Calculated properties

Crystal, Symmetry, Case, Method, "Calculated direct gap Eg,dir [eV]"
Rb2SnH5F, I4mm, -, mBJ, 4.792
AgC4N3, Ima2, -0.8% biaxial strain in the (010) plane, LC-ωPBE, 9.975